First-principles data

Task: estimate the r2SCAN+rVV10 result for the band of the bend of OH bonded to Si (the highest in wavenumber of 3 such; one mode per cell) at the reacting site before the step O-H* + SiMe3(OEt) → O-SiMe2(OEt)* + CH4 on amorphous SiO2 with a surface OH density of 4.1 nm⁻² (1.5 nm² cell) (remark: not checked against measurements; one small patch, and a learned potential made the glass).
Answer: infrared band strength per cell for out-of-plane polarisation 29 km/mol